Calculated properties

PBEsol+U gives Cd3Zn2S3Se2 (R3m) a computed lowest direct band-gap energy E_dir of 1.247 eV.
HSE06 gives rhombohedral ZnHg₃SeTe₃ (R3m) a computed lowest direct band-gap energy E_dir of 0.454 eV.